DFT results

Q: What does r²SCAN give for SrHf(BO3)2 [R-3, no. 148] (remark: without LO-TO splitting)?
A: The highest zone-center phonon frequency is 1254 cm⁻¹.

Q: What does r2SCAN+rVV10 give for RbSH [P21/m] (remark: without LO-TO splitting)?
A: The highest zone-center phonon frequency is 2647 cm⁻¹.

Q: What does r²SCAN give for Sr2Fe2OSe2F2 [I4/mmm, no. 139] (remark: without LO-TO splitting)?
A: The highest zone-center phonon frequency is 416 cm⁻¹.

Task: estimate the r2SCAN+rVV10 result for Bi4GeS7 [Cm, no. 8] (remark: has imaginary modes; without LO-TO splitting).
Answer: highest zone-center phonon frequency 293 cm⁻¹

Task: estimate the r²SCAN result for cubic perovskite strontium metagermanate (remark: without LO-TO splitting).
Answer: highest zone-center phonon frequency 615 cm⁻¹

Task: estimate the r2SCAN+rVV10 result for Cs2KAs [P6_3/mmc, no. 194] (remark: without LO-TO splitting).
Answer: highest zone-center phonon frequency 128 cm⁻¹

Task: estimate the r²SCAN result for nabimusaite (KCa12Si4O18(SO4)2F) (remark: without LO-TO splitting).
Answer: highest zone-center phonon frequency 1141 cm⁻¹

Q: What does r²SCAN give for Cu4O(AsO4)2 [P-1] (remark: without LO-TO splitting)?
A: The highest zone-center phonon frequency is 861 cm⁻¹.

Q: What does r2SCAN+rVV10 give for CsK4I5 [Immm, no. 71] (remark: without LO-TO splitting)?
A: The highest zone-center phonon frequency is 127 cm⁻¹.

Q: What does r²SCAN give for AgCuIn2Sn2S8 [Imm2] (remark: without LO-TO splitting)?
A: The highest zone-center phonon frequency is 372 cm⁻¹.

Q: What does r²SCAN give for BeCN2 [I-42d, no. 122] (remark: without LO-TO splitting)?
A: The highest zone-center phonon frequency is 2164 cm⁻¹.

Task: estimate the r²SCAN result for ThPt2Ge2 [P4/nmm, no. 129] (remark: has imaginary modes; without LO-TO splitting).
Answer: highest zone-center phonon frequency 246 cm⁻¹

Q: What does r²SCAN give for Sr3B2S6 [C2/c] (remark: without LO-TO splitting)?
A: The highest zone-center phonon frequency is 878 cm⁻¹.

Task: estimate the r²SCAN result for Cu2HgIn2S5 [Cm, no. 8] (remark: without LO-TO splitting).
Answer: highest zone-center phonon frequency 337 cm⁻¹

Q: What does r²SCAN give for InGa2CrS6 [C2/c, no. 15] (remark: without LO-TO splitting)?
A: The highest zone-center phonon frequency is 398 cm⁻¹.

Q: What does r2SCAN+rVV10 give for rubidium hexabromouranate(V) [R-3, no. 148] (remark: without LO-TO splitting)?
A: The highest zone-center phonon frequency is 209 cm⁻¹.

Q: What does r²SCAN give for TaMn2B4 [Immm, no. 71] (remark: without LO-TO splitting)?
A: The highest zone-center phonon frequency is 807 cm⁻¹.

Task: estimate the r²SCAN result for Dy3BeCrS7 [P6_3, no. 173] (remark: without LO-TO splitting).
Answer: highest zone-center phonon frequency 542 cm⁻¹

Q: What does r²SCAN give for lithium metatantalate [R-3c, no. 167] (remark: has imaginary modes; without LO-TO splitting)?
A: The highest zone-center phonon frequency is 917 cm⁻¹.

Task: estimate the r²SCAN result for Na2HoMoO4(PO4) [Ibca] (remark: without LO-TO splitting).
Answer: highest zone-center phonon frequency 1150 cm⁻¹

Task: estimate the r²SCAN result for Cu3RhF8 [C222] (remark: has imaginary modes; without LO-TO splitting).
Answer: highest zone-center phonon frequency 529 cm⁻¹

Q: What does r²SCAN give for Ta4CN [C2/m, no. 12] (remark: without LO-TO splitting)?
A: The highest zone-center phonon frequency is 663 cm⁻¹.

Q: What does r²SCAN give for zinc aluminum sulfide [I-42m, no. 121] (remark: without LO-TO splitting)?
A: The highest zone-center phonon frequency is 479 cm⁻¹.

Q: What does r²SCAN give for CuZn2AlSe4 [I-42m, no. 121] (remark: without LO-TO splitting)?
A: The highest zone-center phonon frequency is 350 cm⁻¹.